Computed values

The (010) face of Mg2Pt3Al (space group Cmmm) (18.5 Å film) was studied in HSE06 (remark: doubtful: it includes the strain energy of another functional's geometry), where its surface energy equals 1.72 J/m2.
Within PBEsol, a neutral interstitial O atom in HfNbMnCo (space group F-43m) (32-atom cell, from the pure elements) is found to have a formation energy of -3.25 eV.
Within PBEsol, a neutral Al-site vacancy (site 1 of 7) in GaAl7N7As (space group Pm) (32-atom cell) (remark: doubtful: the moment doesn't fit the electron count, so bands are partly filled on this k-mesh) is found to have a net spin moment of the cell of 1.501 μB and a largest spin moment on one atom of 0.341 μB.
Within PET-OMat-S (machine-learned potential), LaTa2Ir2 (space group I4/mmm) is found to have a formation energy of -0.63 eV/atom.